Calculated properties

O at an interstitial site in low-density amorphous InGaZnO4, ρ = 5.53 g cm⁻³, -1 charge state, O coordinated to one Ga at 1.86 Å and two In at 2.19 and 2.27 Å | r2SCAN (remark: a learned potential made the glass) | Bader partial charge on that oxygen: -1.17 e